Calculated properties

a-InGaZnO4 at a low density of 5.53 g/cm³, O atom (bonded to 1 In, 1 Ga and 2 Zn; 3.74 Å from the defect) at interstitial H (charge -1; as H on metal; nearest metals Zn at 1.7 Å, Ga at 1.8 Å, Zn at 2.2 Å, Ga at 2.9 Å and Ga at 3.1 Å) by LAK on r²SCAN geometries (remark: such values missed their lab check; a learned potential made the glass; usually not the lowest form at this charge) -> quadrupole coupling C_Q of ¹⁷O 2.19 MHz